First-principles data

Li2CdZnF6 (space group R3) by SevenNet-l3i5 (machine-learned potential) → shear modulus (Hill average) 25.50 GPa, Young's modulus (Hill average) 65.88 GPa, elastic constant C11 96.15 GPa, elastic constant C12 42.28 GPa, elastic constant C13 32.19 GPa, elastic constant C33 74.65 GPa
Ni₁₂HgAl₃ (space group No. 123) by PET-OMat-S (machine-learned potential) → shear modulus (Hill average) 71.18 GPa, Young's modulus (Hill average) 188.2 GPa, elastic constant C11 230.5 GPa, elastic constant C12 150.0 GPa, elastic constant C13 150.0 GPa, elastic constant C33 226.2 GPa
ZrSi₃Ge₄ (space group No. 6) by PET-MAD-S 1.6 (machine-learned potential) → shear modulus (Hill average) 34.40 GPa, Young's modulus (Hill average) 90.93 GPa
Al₂PAs (space group No. 115) by PBEsol → shear modulus (Hill average) 42.55 GPa, Young's modulus (Hill average) 108.3 GPa, elastic constant C11 144.8 GPa, elastic constant C12 33.51 GPa, elastic constant C13 60.08 GPa
CaSrSn2O6 (space group Fm-3m) by PW91 → shear modulus (Hill average) 87.37 GPa, Young's modulus (Hill average) 219.5 GPa, elastic constant C11 292.2 GPa, elastic constant C12 78.96 GPa, elastic constant C44 76.46 GPa
Ag₅As (space group No. 155) by SevenNet-l3i5 (machine-learned potential) → shear modulus (Hill average) 13.09 GPa, Young's modulus (Hill average) 37.45 GPa, elastic constant C11 109.8 GPa, elastic constant C12 87.43 GPa, elastic constant C13 73.68 GPa, elastic constant C33 121.7 GPa
1T-HfSe₂ (space group No. 164) by PET-MAD-S 1.6+D3(BJ) (machine-learned potential) → shear modulus (Hill average) 27.80 GPa, Young's modulus (Hill average) 67.90 GPa, elastic constant C11 116.7 GPa, elastic constant C12 22.65 GPa, elastic constant C13 11.10 GPa, elastic constant C33 62.22 GPa
Sr₂MgMoO₆ (space group No. 225) by PBE → shear modulus (Hill average) 79.48 GPa, Young's modulus (Hill average) 197.8 GPa, elastic constant C11 229.1 GPa, elastic constant C12 78.84 GPa, elastic constant C44 82.54 GPa
Li2PtSb (space group F-43m) by PET-OMAD-S (machine-learned potential) → shear modulus (Hill average) 27.52 GPa, Young's modulus (Hill average) 74.46 GPa, elastic constant C11 93.75 GPa, elastic constant C12 79.74 GPa, elastic constant C44 62.08 GPa, Poisson's ratio (Hill average) 0.353
As (space group Pm-3m) by PET-MAD-S 1.6 (machine-learned potential) → shear modulus (Hill average) 27.76 GPa, Young's modulus (Hill average) 73.88 GPa, elastic constant C11 159.0 GPa, elastic constant C12 29.65 GPa, elastic constant C44 14.45 GPa [measured: As (R-3m): Young's modulus = 39 GPa]
diamond-cubic Ge by GFN1-xTB (tight binding) → shear modulus (Hill average) 33.82 GPa, Young's modulus (Hill average) 87.30 GPa, elastic constant C11 105.1 GPa, elastic constant C12 51.61 GPa, elastic constant C44 39.58 GPa, Poisson's ratio (Hill average) 0.290 [measured: shear modulus = 55 GPa (polycrystal, 298 K), Young's modulus = 132 GPa, C11 = 128.35 GPa (single crystal, 298 K), C12 = 48.2 GPa (single crystal), C44 = 68 GPa (cubic), Poisson's ratio = 0.27 (diamond, 300 K)]
Au₃CuSn₄ (space group No. 10) by PET-OMat-S (machine-learned potential) → shear modulus (Hill average) 23.58 GPa, Young's modulus (Hill average) 63.73 GPa, Poisson's ratio (Hill average) 0.351, longitudinal speed of sound in a polycrystal 3.162 km/s, transverse speed of sound in a polycrystal 1.514 km/s, elastic Debye temperature 178.8 K
WMoSi₄ (space group No. 3) by PET-OMat-S (machine-learned potential) → shear modulus (Hill average) 129.7 GPa, Young's modulus (Hill average) 321.2 GPa
TiVGeSi3 (space group C2) by SevenNet-l3i5 (machine-learned potential) → shear modulus (Hill average) 70.75 GPa, Young's modulus (Hill average) 183.5 GPa
Cu2Co3Ni3 (space group P-4m2) by EAM (force field) → shear modulus (Hill average) 72.03 GPa, Young's modulus (Hill average) 189.0 GPa, elastic constant C11 219.6 GPa, elastic constant C12 141.8 GPa, elastic constant C13 141.4 GPa, elastic constant C33 218.9 GPa
rock salt KH by PET-OMAD-S (machine-learned potential) → shear modulus (Hill average) 10.77 GPa, Young's modulus (Hill average) 25.75 GPa, elastic constant C11 30.96 GPa, elastic constant C12 5.62 GPa, elastic constant C44 9.67 GPa, Poisson's ratio (Hill average) 0.195